First-principles data

* NiCoSi₄ (R3̄m, No. 166), neutral nickel on the cobalt site, 24-site supercell: LDA average DOS within approximately ±0.4 eV of the Fermi level 0.197 states/eV per atom
* AlRu (R-3m): PBEsol average DOS within approximately ±0.4 eV of the Fermi level 0.724 states/eV per atom, directionally averaged bare plasma frequency 7.893 eV, ab-plane unscreened plasma frequency 7.896 eV, ω_p ∥ c 7.888 eV, directionally averaged resistivity–mean free path product 5.502 10⁻¹⁶ Ω m², ab-plane ρ × λ 5.517 10⁻¹⁶ Ω m²